DD-PBE0 on HSE06 geometries predicts that Lu on Hf's site next to Nb on Hf's site in monoclinic HfO2 (space group P21/c) (charge -1, spin 1/2, about C1 symmetry, nucleus: O with 1 Hf at 2.01 Å, 1 Nb at 2.02 Å and 1 Lu at 2.25 Å, 2.02 Å from the atom with the most spin) has an isotropic ¹⁷O hyperfine coupling a of 3.20 MHz, an axial ¹⁷O hyperfine coupling b (A∥ = a + 2b) of -4.87 MHz, a quadrupole coupling eQVzz/h of ¹⁷O of -1.82 MHz and a net spin on the atom (in its Voronoi cell) of 0.040 electrons.
DD-PBE0 on HSE06 geometries predicts that Zr on Al's site next to interstitial H in α-Al2O3 (space group R-3c) (charge -1, spin 1/2, about C1 symmetry, nucleus: O with 3 Al at 1.82 to 1.92 Å and 1 Zr at 2.07 Å, 2.07 Å from the atom with the most spin) has an isotropic ¹⁷O hyperfine coupling a of 0.36 MHz, an axial ¹⁷O hyperfine coupling b (A∥ = a + 2b) of -4.66 MHz, a quadrupole coupling eQVzz/h of ¹⁷O of 2.73 MHz and a net spin on the atom (in its Voronoi cell) of 0.044 electrons.